Simulation summary

* diffusion of the pair of substitutional Ta and a vacancy on Si sites along the coincidence interface of tetragonal MoSi2(110) with Ti-terminated TiN(111), lattices matched 4:9 by surface cells, in-plane rotation 0.1°, TiN lattice strained to fit by 0.9% and 0.6%: RPBE (remark: the same calculation in r2SCAN missed its lab check; an idealized interface; may be too low, as the bulk's cell is small) segregation energy from the same defect in bulk MoSi2 (negative if bound) -1.23 eV
* otherwise H-covered Ge(110), reaction SiCl3* + H* → SiCl2* + HCl(g) (elimination from an adsorbed fragment; the group's Cl leaves with the other site's H) at two bonded surface atoms (Ge-SiCl3 and Ge-H), 1.36 nm² cell: r2SCAN+rVV10 (remark: a state with two lone dangling bonds may have a lower, spin-polarized form; other bonds change too) zero-point correction to the reaction energy (to the separated products) -0.05 eV
* barium-doped tetragonal Hf0.5Zr0.5O2 (space group P42/nmc) with Ba on 6.25% of its cation sites and compensating vacancies on 3.12% of its O sites, epitaxial constraint: polar phase (111), biaxial strain +2%, orientation of lowest energy for this phase, 1 SQS, Hf15Zr15Ba2O62: r2SCAN (remark: the same calculation in r2SCAN+rVV10 missed its lab check; the polar phase is strongly distorted; the tetragonal cell is distorted, and is tetragonal only on average) energy relative to the polar Pca21 film 12.2 meV per formula unit
* gas-phase abstraction Pt(CH3)3Cp + CH3 → Pt(CH2)(CH3)2Cp + CH4: transition-state theory with Eckart tunneling on PBE0-D3(BJ)//ωB97X-D3(BJ) (remark: not checked against measurements) log10 of the rate constant in cm³ molecule⁻¹ s⁻¹ (100 °C, high-pressure limit) -17.0, log10 of the rate constant in cm³ molecule⁻¹ s⁻¹ (200 °C, high-pressure limit) -16.4, log10 of the rate constant in cm³ molecule⁻¹ s⁻¹ (300 °C, high-pressure limit) -15.9, log10 of the rate constant in cm³ molecule⁻¹ s⁻¹ (400 °C, high-pressure limit) -15.5
* zirconium(IV) carbide (space group Fm-3m, No. 225), Co incorporated on the C sublattice: PBEsol on r2SCAN geometries (remark: not checked against measurements) solution energy (against bulk Co and diamond) 4.48 eV
* carborundum (space group P63mc, No. 186), C_Si at the Si core of the basal-plane 90° Shockley partial dislocation, 4H polytype, Burgers vector 1/3⟨1-100⟩, line along ⟨11-20⟩, glide plane (0001), core structure: glide set, with the single-period reconstruction, one defect per 12.3 Å of line: HSE06 on r2SCAN geometries (remark: not checked against measurements) most stable charge state (at the core, Fermi level at mid-gap) 0.00 e, most stable charge state (in the bulk, Fermi level at mid-gap) 0.00 e, transition level above the bulk valence band (+2/+1, at the core) 1.16 eV, transition level above the bulk valence band (+1/0, at the core) 1.45 eV, transition level above the bulk valence band (0/-2, at the core) 2.54 eV
* splitting of SiH2(OH)-GeH3 (model cluster for SiGe) at its Si–Ge bond by the OH⁻ anion together with the N(CH3)4⁺ cation in aqueous medium, with 3 extra water molecules treated explicitly, 1 mol L⁻¹ preassembled etchant, via an associative pathway: ωB97M-V/C-PCM//B3LYP-D4 (remark: this method missed its lab check) Gibbs energy of the product complex relative to the separated reactants (25 °C) -102.1 kJ/mol
* C at the coincidence interface of Cu(111) with cubic (3C) SiC(111) terminated by Si, solute replacing Cu, d = 0.9 Å from the interface plane, solute density 1/0.72 nm⁻², coincidence cell 13:9, twist 13.9°, ε(SiC) = -1.4%, -1.4%: r2SCAN (remark: not checked against measurements; an idealized interface, with no sites tried inside the SiC) segregation energy from an interstitial site in bulk Cu (negative if bound) -0.03 eV